Task: estimate the HSE06 result for P at the C position complexed with vanadium at the Si position in 4H-carborundum (No. 186) (4H polytype, charge 0, spin 1, on the quasi-cubic site of C and the quasi-cubic site of Si, about C3v symmetry, nucleus: Si with 3 C at 1.86 to 1.88 Å and 1 P at 2.15 Å, 3.72 Å from the atom with the most spin, mean of 3 alike) (remark: the isotropic part lacks core polarization).
Answer: ²⁹Si HFC Axx (principal value of smallest magnitude) -8.14 MHz, ²⁹Si hyperfine parameter A2 (principal values ordered by magnitude) -8.31 MHz and ²⁹Si principal hyperfine coupling constant of largest magnitude -11.1 MHz

Task: estimate the HSE06 result for Se on Si's site next to Se on Si's site in diamond cubic Si (Fd-3m) (charge +1, spin 1/2, about D3d symmetry, nucleus: Si with 4 Si at 2.35 to 2.37 Å, 3.74 Å from the atom with the most spin, mean of 12 alike) (remark: probably depends on the cell's size; sensitive to the k-mesh; the isotropic part lacks core polarization).
Answer: ²⁹Si HFC Axx (principal value of smallest magnitude) -11.0 MHz, ²⁹Si hyperfine parameter A2 (principal values ordered by magnitude) -11.7 MHz and ²⁹Si principal hyperfine coupling constant of largest magnitude -12.8 MHz

Task: estimate the HSE06 result for S on O's site next to Zr on Si's site in alpha-quartz SiO2 (P3221) (charge -1, spin 1/2, about C1 symmetry, nucleus: Si with 4 O at 1.60 to 1.62 Å, 5.05 Å from the atom with the most spin) (remark: the isotropic part lacks core polarization).
Answer: ²⁹Si HFC Axx (principal value of smallest magnitude) -10.9 MHz, ²⁹Si hyperfine parameter A2 (principal values ordered by magnitude) -11.0 MHz and ²⁹Si principal hyperfine coupling constant of largest magnitude -12.5 MHz